Crystal & Functional & Remark & q(Mo) (Hirshfeld, product) [e] \\
\hline
gas-phase oxidative addition MoHCp(CO)2 + SiH2Cl2 → MoH(SiH2Cl)CpCl(CO)2 & ωB97X-D3(BJ) & - & 0.32 \\
addition MoOCl3(g) + N2H4(g) → Mo(NH2NH)(OH)Cl3(g) & ωB97X-D3(BJ) & - & 0.69 \\
the gas-phase oxidative addition MoHCp(CO)2 + CH3OH → MoH2(CH3O)Cp(CO)2 & ωB97X-D3(BJ) & a species has a lower, rearranged form & 0.41 \\